crystal; symmetry; case; method; remark; net magnetic moment μ [μB per atom]
Pd₂Cr₂WMo₃N₂; Fmmm; -; r²SCAN; doubtful; 0.3
ReMn₃O₆; P2₁/c; (010)-oriented surface, thickness t = 10.5 Å; r²SCAN+rVV10; "not the ground state; doubtful"; 1.2
Ni₆Ir₂Mn; P1̄; -; vdW-DF-C09; not the ground state; 0.4
double perovskite ReFeCa₂O₆; -; (010)-oriented surface, thickness t = 5.5 Å; r²SCAN; -; 0.5
Ru4FeGa5; P4/mmm; (101) surface, 11.7 Å film; HSE; -; 0.4
GaNi₂Hf₂; -; (101) slab, around 12 Å in thickness, indices relative to the ordered structure's axes, outermost Ni exchanged for Fe; r²SCAN; -; 0.1
Fe2Pt2Ni3; C2/m; (100) surface, 12.2 Å film; BEEF-vdW; -; 1.2
NiAg2Cu4; R3m; (11-20) surface, 5.3 Å film; r²SCAN+rVV10; -; 0.1
NbVO₄; Cmm2; (100)-oriented surface, thickness t = 13.1 Å; r²SCAN; -; 0.3
Ir₂Fe; P3̄m1; -; vdW-DF-cx; -; 0.8
YMn6Ge6; P6/mmm; -; r²SCAN; -; 1.0
CuCoRu₂; P6̄m2; (112̄0)-oriented surface, thickness t = 5.2 Å; HSE; -; 1.4
Na2AuCoO4; Amm2; -; GGA-PBEsol; not the ground state; 0.2
ZnIrMnTi; -; (110) slab, around 8 Å in thickness; r²SCAN; doubtful; 0.7
CrNaSe₂; R3m; (112̄0)-oriented surface, thickness t = 3.7 Å; r²SCAN+SOC; -; 0.8
VMg₂I₆; C2/m; two-dimensional (2D) nanosheet, 1 ML; DFT-LDA; -; 0.3